Calculations on Cl interstitial migration in GaAs (q = -1) with DFT-r2SCAN (remark: not checked against measurements) yield a migration energy for three-dimensional diffusion of 0.84 eV. With DFT-HSE06, we obtain for O-vacancy-assisted migration of O-site C in zircon-type ZrSiO₄ (q = 0) (remark: In r2SCAN a form with the empty site further from the guest, or the host further rearranged, lies up to 0.8 eV below the lowest compact form) a barrier to migration in the [1 0 0] direction of 1.88 eV. With r2SCAN on a learned potential's paths, we obtain for N vacancy (V_{N}) diffusion in β-Ta₂N (path: the easiest) an activation energy for migration of 2.92 eV. Calculations on Pd migration by the interstitial mechanism in YOF (R-3m) (rhombohedral, charge 0) with DFT-HSE06 yield a (0 0 1) in-plane migration barrier of 1.49 eV.